Simulation summary

## β-Si3N4(0001) surface terminated with 6.0 OH and 6.0 NH per nm², band of the antisymmetric C-H stretch of CH3 bonded to N (the lower in wavenumber of 2 such; 9 modes per cell) at the reacting site after the step O-H* + Hf(NMe2)4 → O-Hf(NMe2)3* + HNMe2, simulation cell of 1.5 nm²
r2SCAN+rVV10 results
remark: such values missed their lab check in r2SCAN+rVV10; the product may have lower forms
min. harmonic freq. in the band: 2992 cm-1
ν̃_harm of the band's highest-wavenumber component: 3032 cm-1
harmonic wavenumber for polarization perpendicular to the surface: 2997 cm-1
ν̃_harm for in-plane polarised light: 3018 cm-1

## ruthenium(0001) carrying a quarter monolayer of oxygen in hcp hollows, (2×2), band of the symmetric C-H stretch of CH3 bonded to Si (3 modes per cell) at the reacting site after the step SiMe3(NMe2) → SiMe3* + NMe2*, simulation cell of 1.0 nm²
r2SCAN+rVV10 results
remark: such values missed their lab check in r2SCAN+rVV10; the product may have lower forms
min. harmonic freq. in the band: 3000 cm-1
ν̃_harm of the band's highest-wavenumber component: 3009 cm-1

## otherwise H-covered Si(110), band of the Ge-H stretch of GeH3 bonded to Ge (mixed with the Si-H stretch of SiH bonded to three Si; 2 modes per cell) at the reacting site after the step Ge2H6(g) → GeH3* + GeH3* (at two bonded surface atoms (bare Ge and bare Ge)), 1.3 nm² cell
r2SCAN+rVV10 results
remark: the product may have lower forms
min. harmonic freq. in the band: 2154 cm-1
ν̃_harm of the band's highest-wavenumber component: 2167 cm-1

## α-cristobalite SiO2(101) slab bearing 4.9 single silanols (≡Si-OH) per square nanometer of surface, band of the Si-O stretch of OH bonded to Si (mixed with the motion of the slab's own bonds; bend of OH bonded to Si; 5 modes per cell) at the reacting site before the step O-Hf(C5H5)(OH)2* + H2O → O-Hf(OH)3* + CpH (earlier: HfCp(NMe2)3 binds at O-H and loses NMe2 as HNMe2, then H2O replaces the grafted group's NMe2 with OH, releasing HNMe2 (twice)), simulation cell of 1.6 nm²
r2SCAN+rVV10 results
remark: such values missed their lab check in r2SCAN+rVV10
min. harmonic freq. in the band: 894 cm-1
ν̃_harm of the band's highest-wavenumber component: 961 cm-1
harmonic wavenumber for polarization perpendicular to the surface: 942 cm-1
ν̃_harm for in-plane polarised light: 928 cm-1

## bare hexagonal La2O3(0001), band of the symmetric C-H stretch of CH3 bonded to Si (3 modes per cell) at the reacting site after the step SiMe3(NMe2) → SiMe3* + NMe2*, 1.2 nm² cell
r2SCAN+rVV10 results
remark: such values missed their lab check in r2SCAN+rVV10; the product may have lower forms
min. harmonic freq. in the band: 2977 cm-1
ν̃_harm of the band's highest-wavenumber component: 3008 cm-1

## amorphous InGaZnO4 with 6.9 OH per nm², band of the antisymmetric deformation of CH3 bonded to Sn (4 modes per cell) at the reacting site after the step O-SnMe3* + H2O → O-SnMe2(OH)* + CH4 (earlier: SnMe4 binds at O-H and loses Me as CH4), 1.2 nm² cell
r2SCAN+rVV10 results
remark: such values missed their lab check in r2SCAN+rVV10; one small patch, and a learned potential made the glass; the product may have lower forms
min. harmonic freq. in the band: 1430 cm-1
ν̃_harm of the band's highest-wavenumber component: 1450 cm-1

## bare Ir(111), band of the wag of CH2 bonded to C and Ir (mixed with the rock of CH3 bonded to C; 2 modes per cell) at the reacting site after the step ZnEt* → Zn* + Et* (earlier: ZnEt2 dissociates at its bond to Et), 1.0 nm² cell
r2SCAN+rVV10 results
remark: such values missed their lab check in r2SCAN+rVV10; noisy force constants; the product may have lower forms
min. harmonic freq. in the band: 1157 cm-1
ν̃_harm of the band's highest-wavenumber component: 1161 cm-1

## hydroxylated alpha-Al2O3 (0001) carrying 15.3 × 10¹⁴ bridging OH/cm², band of the torsion of CH3 bonded to Si (mixed with the skeletal bend at OH bonded to two Al; skeletal bend at Al bonded to six O; 4 modes per cell) at the reacting site before the step O-SiMe3* + AlMe3 → O-AlMe2* + SiMe4 (earlier: SiMe3(NMe2) binds at O-H and loses NMe2 as HNMe2), simulation cell of 1.4 nm²
r2SCAN+rVV10 results
remark: such values missed their lab check in r2SCAN+rVV10; less sure, as it couples to atoms that were held
min. harmonic freq. in the band: 321 cm-1
ν̃_harm of the band's highest-wavenumber component: 355 cm-1
harmonic wavenumber for polarization perpendicular to the surface: 332 cm-1
ν̃_harm for in-plane polarised light: 348 cm-1

## clean Mo(110), band of the C-H stretch of CH bonded to two C and Ru (5 modes per cell) at the reacting site after the step RuCp2 → Ru(C5H5)* + C5H5*, simulation cell of 1.1 nm²
r2SCAN+rVV10 results
remark: such values missed their lab check in r2SCAN+rVV10; the product may have lower forms
min. harmonic freq. in the band: 3208 cm-1
ν̃_harm of the band's highest-wavenumber component: 3238 cm-1

## hydroxylated m-HfO2(-111) surface (OH coverage: 2.3 nm⁻² terminal, 2.3 nm⁻² bridging), band of the bend of OH bonded to two Hf (the lower in wavenumber of 2 such; 2 modes per cell) at the reacting site after the step O-H* + MoF6 → O-MoF5* + HF, simulation cell of 1.3 nm²
r2SCAN+rVV10 results
remark: such values missed their lab check in r2SCAN+rVV10; other bonds also changed, which the equation doesn't show; the product may have lower forms
min. harmonic freq. in the band: 836 cm-1
ν̃_harm of the band's highest-wavenumber component: 860 cm-1
harmonic wavenumber for polarization perpendicular to the surface: 854 cm-1
ν̃_harm for in-plane polarised light: 847 cm-1